DFT results

According to r2SCAN meta-GGA, Rh5Ir4Cu [P4/mmm] has a permittivity at 633 nm (ε1) of -30 and a permittivity at 633 nm (ε2) of 38. At the r2SCAN meta-GGA level, Zr₂BiP [P6₃/mmc, no. 194] shows a permittivity at 633 nm (ε1) of 5.7 and a permittivity at 633 nm (ε2) of 18.